Computed values

bare ZnS(110) of the F4̄3m zinc-blende polymorph, etch step *Zn + *SH + HCl(g) → *Zn-Cl + H2S(g) (HCl turning SH into H2S; once the site has reacted with 1 HCl), lateral cell area of 1.22 nm² / r²SCAN+rVV10 (remark: not checked against measurements) / E_ads before reaction (negative = bound) -0.68 eV / reaction energy ΔE = E(separated products) − E(separated reactants) 0.33 eV
rhombohedral perovskite lanthanum aluminate, Mn diffusing interstitially, path: the lowest for long-range travel along one line, charge 0 / PBEsol (remark: rough, as the host's stress is far from linear; a rival form or path lies close; not checked against measurements) / pressure derivative of the migration barrier, dE_m/dP 3.8 Å³
amorphous Ga-Zn oxide (Ga:Zn = 1:1), O atom (neighbours Ga at 1.79 Å (which has 4 O), Zn at 1.96 Å (4 O), Zn at 1.99 Å (4 O)), defect-free, quenched sample 4, 1 eV broadening, energy scale calibrated to ZnO's measured peak / LAK with a full core hole on r²SCAN geometries (remark: not checked against measurements; a learned potential made the glass) / maximum cross-section σ_max of the 1st of 4 O K-edge absorption peaks 0.97 Mb / peak absorption cross section at the oxygen K edge (2nd peak out of 4) 0.89 Mb / oxygen K-edge X-ray absorption cross section at peak 3 of 4 0.41 Mb / O K-edge absorption cross section at the 4th of 4 peaks 0.38 Mb
amorphous gallium zinc oxide with an atomic Ga:Zn ratio of 1:5, O atom (bonded to 1 Ga and 3 Zn at 1.86 to 2.09 Å), melt-quench model no. 6, without defects / HSE06 on r²SCAN geometries (remark: such values missed their lab check; a learned potential made the glass; the sign means little, as η is near 1) / ¹⁷O quadrupolar coupling constant C_Q -2.06 MHz
clean RuAl(110), ordered monolayer of the carboxylic acid C7H5F9O2 (R-COOH → RCOO* + ½ H2, R = 1H,1H,2H,2H-perfluorohexyl) / optB88-vdW on rev-vdW-DF2 geometries (remark: this kind of calculation missed its lab check; r2SCAN+rVV10's magnetism here may be an artefact) / grafting density giving the lowest per-molecule energy (of 2.28, 2.66 and 3.19) 3.19 molecules/nm²
aluminum arsenide, complex of Al-site Si and Al-site Be (Si_{Al}–Be_{Al}), charge 0, Cs symmetry, local vibrational mode: the highest of 3 / r2SCAN / mode kinetic energy fraction on the defect Be 0.90 / mode kinetic energy fraction on As at 2.30 Å from the defect Be atom (higher value of 2 such neighbors) 0.02 / mode kinetic energy fraction on As at 2.30 Å from the defect Be atom (lower value of 2 such neighbors) 0.02 / angle between ⟨110⟩ and the displacement of the defect Be atom 0 deg
O-deficient, La-doped monoclinic ZrO2 (P21/c), 6.25% of cation sites holding La and 1.56% of O sites empty for charge neutrality, film constrained in plane to the (111) net of the polar phase, biaxially strained by -3%, own lowest-energy orientation, alloy modeled by one Zr30La2O63 SQS / HSE06 on r²SCAN+rVV10 geometries (remark: not checked against measurements) / highest occupied energy level vs. that of the ferroelectric Pca2_1 film, aligned on the anions -0.06 eV / anion-aligned conduction band edge, with the polar Pca21 film's conduction band edge as zero -0.26 eV
the reaction Ir(hfac)(CO)2* → Ir(CF3C(O)CC(CF3)O)(CO)2* + H* on Ir(211) precovered with 2.2 B per nm², 1.82 nm² cell, hfac: hexafluoroacetylacetonate / rev-vdW-DF2 / transition-state C–H bond length for the bond being broken 1.51 Å / imaginary frequency of the transition state (magnitude, rigid slab) 845 cm-1 / net charge on the adsorbate at the saddle point (Bader partitioning) -0.54 e / ZPE(TS) − ZPE(reactant state) -0.22 eV